DFT results

crystal	symmetry	functional	result
Ba5(O2)(PO4)3	P6_3/m	DFT (r2SCAN)	electron density of states mass 11 m_e; effective density of conduction states at 300 K 8.8e+20 per cm³; distance to the next conduction band of its spin 4.14 eV; hole mass 38 m_e; hole density of states mass 12 m_e; effective density of valence states at 300 K 1e+21 per cm³
Li2MnV(P2O7)2	P1	r2SCAN+U	electron density of states mass 12 m_e; effective density of conduction states at 300 K 1.1e+21 per cm³; distance to the next conduction band of its spin 1.14 eV; distance to the conduction bottom of the other spin 2.26 eV; hole mass 9.8 m_e; hole density of states mass 5.4 m_e
rubidium gallium hydride RbGaH3	Imm2	DFT (r2SCAN)	electron density of states mass 1.4 m_e; effective density of conduction states at 300 K 4e+19 per cm³; distance to the next conduction band 0.90 eV; hole mass 2.2 m_e; hole density of states mass 9.3 m_e; effective density of valence states at 300 K 7.1e+20 per cm³
ThPaV2O8	I-4	r2SCAN+U	electron density of states mass 2.9 m_e; effective density of conduction states at 300 K 1.3e+20 per cm³; distance to the next conduction band of its spin 0.56 eV; distance to the conduction bottom of the other spin 0.70 eV; hole mass 12 m_e; hole density of states mass 13 m_e
samarium(III) arsenate	I4_1/a	DFT (r2SCAN)	electron density of states mass 0.53 m_e; effective density of conduction states at 300 K 9.7e+18 per cm³; distance to the next conduction band 1.13 eV; hole mass 4.3 m_e; hole density of states mass 8.3 m_e; effective density of valence states at 300 K 6e+20 per cm³
KVO2F2	P2_1/m	DFT (r2SCAN)	electron density of states mass 9.5 m_e; effective density of conduction states at 300 K 7.4e+20 per cm³; distance to the next conduction band 0.02 eV; hole mass 1.9 m_e; hole density of states mass 10 m_e; effective density of valence states at 300 K 8.1e+20 per cm³
Hg3SiTe2F6	C2/m	r2SCAN+rVV10	electron density of states mass 0.76 m_e; effective density of conduction states at 300 K 1.7e+19 per cm³; distance to the next conduction band 0.66 eV; hole mass 1.1 m_e; hole density of states mass 1.1 m_e; effective density of valence states at 300 K 2.9e+19 per cm³
rubidium potassium manganese oxide RbKMnO4	Pnma	r2SCAN+U	electron density of states mass 2.4 m_e; effective density of conduction states at 300 K 9.5e+19 per cm³; distance to the next conduction band of its spin 0.00 eV; distance to the conduction bottom of the other spin 0.91 eV; hole mass 6.1 m_e; hole density of states mass 4.3 m_e
KZnB3O6	P-1	DFT (r2SCAN)	electron density of states mass 0.59 m_e; effective density of conduction states at 300 K 1.1e+19 per cm³; distance to the next conduction band 2.32 eV; hole mass 4.2 m_e; hole density of states mass 7.2 m_e; effective density of valence states at 300 K 4.8e+20 per cm³
Sr2ScHO3	P4/nmm	DFT (r2SCAN)	electron density of states mass 6.1 m_e; effective density of conduction states at 300 K 3.7e+20 per cm³; distance to the next conduction band 0.00 eV; hole mass 2.9 m_e; hole density of states mass 5.5 m_e; effective density of valence states at 300 K 3.2e+20 per cm³
C12H16CaCl2N4O4	C2/c	r2SCAN+rVV10	electron density of states mass 11 m_e; effective density of conduction states at 300 K 9.4e+20 per cm³; distance to the next conduction band 0.00 eV; hole mass 29 m_e; hole density of states mass 25 m_e; effective density of valence states at 300 K 3.1e+21 per cm³
yttrium nickel titanium oxide Y2NiTiO6	R3	r2SCAN+U	electron density of states mass 13 m_e; effective density of conduction states at 300 K 1.2e+21 per cm³; distance to the next conduction band of its spin 0.00 eV; hole mass 7.9 m_e; hole density of states mass 16 m_e; effective density of valence states at 300 K 1.6e+21 per cm³
PbC2O4·2H2O	Pnma	r2SCAN+rVV10	electron density of states mass 12 m_e; effective density of conduction states at 300 K 1.1e+21 per cm³; distance to the next conduction band 0.00 eV; hole mass 2.2 m_e; hole density of states mass 3.2 m_e; effective density of valence states at 300 K 1.4e+20 per cm³
potassium chromium chloride KCr2Cl6	P-31m	r2SCAN+U+rVV10	electron density of states mass 11 m_e; effective density of conduction states at 300 K 8.7e+20 per cm³; distance to the next conduction band of its spin 0.47 eV; distance to the conduction bottom of the other spin 2.16 eV; hole mass 17 m_e; hole density of states mass 14 m_e
lanthanum indium chromium sulfide La3InCrS7	P1	DFT (r2SCAN)	electron density of states mass 6.1 m_e; effective density of conduction states at 300 K 3.7e+20 per cm³; distance to the next conduction band of its spin 0.42 eV; distance to the conduction bottom of the other spin 0.01 eV; hole mass 8.0 m_e; hole density of states mass 4.1 m_e
lanthanum ditelluride	Immm	r2SCAN+rVV10	electron density of states mass 3.4 m_e; effective density of conduction states at 300 K 1.6e+20 per cm³; distance to the next conduction band 0.88 eV; hole mass 0.47 m_e; hole density of states mass 0.84 m_e; effective density of valence states at 300 K 1.9e+19 per cm³
sodium scandium plutonium chloride NaScPuCl6	P-31c	r2SCAN+rVV10	electron density of states mass 10 m_e; effective density of conduction states at 300 K 8.1e+20 per cm³; distance to the next conduction band of its spin 0.00 eV; distance to the conduction bottom of the other spin 0.37 eV; hole density of states mass 13 m_e; effective density of valence states at 300 K 1.2e+21 per cm³
KMgP3O9	R3	DFT (r2SCAN)	electron density of states mass 0.56 m_e; effective density of conduction states at 300 K 1.1e+19 per cm³; distance to the next conduction band 2.79 eV; hole mass 21 m_e; hole density of states mass 28 m_e; effective density of valence states at 300 K 3.7e+21 per cm³
KAgSeCl6	P312	r2SCAN+rVV10	electron density of states mass 7.0 m_e; effective density of conduction states at 300 K 4.6e+20 per cm³; distance to the next conduction band 0.05 eV; hole mass 7.7 m_e; hole density of states mass 10 m_e; effective density of valence states at 300 K 8.5e+20 per cm³
chromium thorium nitride CrTh3N6	Cmc2_1	DFT (r2SCAN)	electron density of states mass 11 m_e; effective density of conduction states at 300 K 9.1e+20 per cm³; distance to the next conduction band 0.00 eV; hole mass 1.9 m_e; hole density of states mass 3.6 m_e; effective density of valence states at 300 K 1.7e+20 per cm³
protactinium neptunium nitride Pa3NpN7	Cmcm	DFT (r2SCAN)	electron density of states mass 3.2 m_e; effective density of conduction states at 300 K 1.4e+20 per cm³; distance to the next conduction band of its spin 0.00 eV; distance to the conduction bottom of the other spin 0.17 eV; hole mass 23 m_e; hole density of states mass 11 m_e
strontium bismuth gallium oxide SrBiGaO5	C2/c	DFT (r2SCAN)	electron density of states mass 0.38 m_e; effective density of conduction states at 300 K 6e+18 per cm³; distance to the next conduction band 2.12 eV; hole mass 3.6 m_e; hole density of states mass 7.9 m_e; effective density of valence states at 300 K 5.5e+20 per cm³
thallium mercury protactinium bromide Tl2HgPaBr6	P1	r2SCAN+rVV10	electron density of states mass 5.0 m_e; effective density of conduction states at 300 K 2.8e+20 per cm³; distance to the next conduction band of its spin 0.02 eV; distance to the conduction bottom of the other spin 0.41 eV; hole density of states mass 18 m_e; effective density of valence states at 300 K 1.8e+21 per cm³
potassium manganese bromide K2MnBr6	P2_1/c	r2SCAN+U+rVV10	electron density of states mass 0.62 m_e; effective density of conduction states at 300 K 1.2e+19 per cm³; distance to the next conduction band of its spin 0.00 eV; distance to the conduction bottom of the other spin 2.60 eV; hole mass 1.8 m_e; hole density of states mass 3.1 m_e